DFT results

Ru_Ti in rutile titania (charge 0, spin 1, about D2h symmetry, nucleus: Ru with 6 O at 1.94 to 2.00 Å, part of the defect and with the most spin) was studied in PBEsol on HSE06 geometries (remark: transition-metal guests' couplings missed their lab check; the orbital term is left out, and may be large), where its one third of the trace of the ¹⁰¹Ru hyperfine tensor equals 48.1 MHz and its ¹⁰¹Ru uniaxial hyperfine parameter (A∥ − A_iso)/2 equals -15.2 MHz.